Calculated properties

WC run on Pt2In in Fm-3m, at 15 GPa (remark: doubtful: it includes the strain energy of another functional's geometry) finished: enthalpy relative to the P63/mmc structure = 461.9 meV/atom
HSE06 run on δ-NbN, at 1.5 GPa (remark: doubtful: it includes the strain energy of another functional's geometry) finished: enthalpy relative to the P63/mmc structure = -16.15 meV/atom
r2SCAN run on Mn in Fm-3m, at 10 GPa (remark: doubtful: it includes the strain energy of another functional's geometry) finished: enthalpy relative to the P63/mmc structure = 17.33 meV/atom